{"formula": "F diffusion along the Σ5(310)[001] symmetric tilt GB in bcc Mo", "xc": "PBEsol", "remark": "the same calculation in r2SCAN missed its lab check", "excess energy of F on a substitutional site over the most favorable F configuration there [eV]": 0.87, "interstitial fluorine energy relative to the most stable fluorine state there [eV]": 0.00}
{"formula": "gaseous ZrF2(NH2)", "case": "name: amidodifluorozirconium", "xc": "ωB97X-D3(BJ)", "Zr partial atomic charge (Hirshfeld) [e]": 0.74, "charge on each fluorine atom by Hirshfeld partitioning [e]": -0.30, "amido ligand charge (Hirshfeld) [e]": -0.15, "Hirshfeld spin population on the Zr atom": 0.97, "Hirshfeld spin population ρ_spin of each F": 0.01, "amido ligand spin population (Hirshfeld)": 0.01}
{"formula": "gaseous Si(OMe)3(OtBu)", "case": "name: (tert-butoxy)trimethoxysilane", "xc": "ωB97X-D3(BJ)", "zero-point energy [eV]": 7.004}
{"formula": "wurtzite GaN doped with 16.7% La on the cation sites", "case": "(0001) film, in-plane biaxial strain -3%, a single quasi-random Ga40La8N48 configuration", "xc": "PBEsol", "remark": "the same calculation in r2SCAN+rVV10 missed its lab check", "high-frequency relative permittivity ε∞ perpendicular to c": 6.67, "high-frequency dielectric constant parallel to the c axis": 7.02}
{"formula": "gas-phase dissociative electron attachment e⁻ + Si(vinyl)Cl → SiCl + C2H3⁻", "xc": "ωB97M-V//ωB97X-D3(BJ)", "remark": "not checked against measurements", "thermodynamic threshold (T = 0 K) [eV]": 2.96}
{"formula": "transfer of the CH3C(O)CHC(CH2)O ligand from adsorbed Ru(CH3C(O)CHC(CH2)O) to the Ru(0001) surface, giving Ru* and CH3C(O)CHC(CH2)O*", "xc": "r2SCAN+rVV10//rev-vdW-DF2", "remark": "the same calculation in rev-vdW-DF2 missed its lab check", "energy barrier for the surface reaction from the adsorbed initial state [eV]": 0.51}
{"formula": "amorphous In-Ga-Zn-O (In:Ga:Zn = 4:2:3)", "case": "O atom (bonded to 3 In and 1 Zn; to 2 In and 1 Zn without the defect; 3.58 Å from the defect) at interstitial H (charge -1; as a hydroxyl; nearest metals Zn at 2.5 Å, Zn at 2.5 Å, In at 2.6 Å, In at 2.9 Å and In at 3.0 Å)", "xc": "LAK on r2SCAN geometries", "remark": "such values missed their lab check; a learned potential made the glass; it may ionize in a larger cell; metals trap two of the electrons, and in HSE06 such forms are almost never as stable as charge +1", "¹⁷O C_Q [MHz]": 2.32}
{"formula": "fluorinated α-Al2O3(0001) with 10.2 F/nm²", "case": "ligand transfer F* + Hhfac → hfac* + HF, which hands hfac to a top Al atom (originally bonded to 2 O and 2 F), 1.37 nm² supercell", "xc": "r2SCAN+rVV10", "remark": "the starting site has a lower form", "O-Al separation at the saddle point (bond formed in the reaction) [Å]": 2.21, "H-F separation at the saddle point (bond formed in the reaction) [Å]": 1.11, "r(H-O) at the TS, bond broken [Å]": 1.26, "r(F-Al) at the TS, bond broken [Å]": 1.86, "lower bound on the magnitude of the transition-state imaginary frequency [cm⁻¹]": 412}
{"formula": "amorphous In-Ga-Zn-O (In:Ga:Zn = 2:1:1)", "case": "O vacancy (charge +1; the missing O was bonded to 1 In, 1 Ga and 1 Zn; nearest metals Zn at 1.7 Å, Ga at 2.0 Å, In at 2.2 Å, Ga at 2.8 Å and Zn at 3.5 Å)", "xc": "HSE06", "remark": "not checked against measurements; a learned potential made the glass; it may ionize in a larger cell", "relative energy E_rel (zero at the mean of the two neighboring charge states, positive for a never-stable form) [eV]": 0.81}
{"formula": "amorphous InZnO_x (In/Zn = 1/1)", "case": "Zn atom (bonded to 4 O; 3.32 Å from the defect) at an O vacancy (charge 0; the missing O was bonded to 2 In and 3 Zn; nearest metals Zn at 1.7 Å, In at 2.0 Å, Zn at 2.2 Å, Zn at 2.6 Å and In at 2.6 Å)", "xc": "r²SCAN", "remark": "not checked against measurements; a learned potential made the glass; with the core hole its sign may differ", "Zn 1s BE shift (initial state only) vs. mean Zn BE of the defect-free film [eV]": 0.24, "initial-state Zn 1s core-level shift (CLS) from the same atom's binding energy in the pristine structure [eV]": 0.09}
{"formula": "Cu", "sg": "Fm-3m", "case": "H–vacancy complex, hydrogen with 5 Cu in its first coordination shell", "xc": "r²SCAN", "QTAIM atomic charge q(H) [e]": -0.27, "H Bader volume [Å³]": 4.0}
{"formula": "amorphous Al-Sn-Zn oxide (Al:Sn:Zn = 1:2:4)", "xc": "r²SCAN", "remark": "a learned potential made the glass; not checked against measurements", "mean Bader charge on Al [e]": 2.58, "mean Bader charge on Sn [e]": 2.53, "mean Bader charge on Zn [e]": 1.32, "mean Bader charge on O [e]": -1.36}